compound, system, theory, remark, "core-level W 4f7/2 binding energy (from the Fermi level, calibrated to one measured line) [eV]", core-level W 4f7/2 binding-energy shift (relative to the substrate's own line) [eV]
clean W(110) surface, "surface W atom (bonded to 10 W, and to O and N of the adsorbate; 0.1 Å above the adsorbate-free surface's top heavy atom) beside reacted N2O (split into N2 (on W) and O (on W)), coverage 0.88 per nm²", PBEsol ΔSCF on r2SCAN+rVV10 geometries, "its lab check passed, but had no case like this; other products may be lower", 31.82, 0.42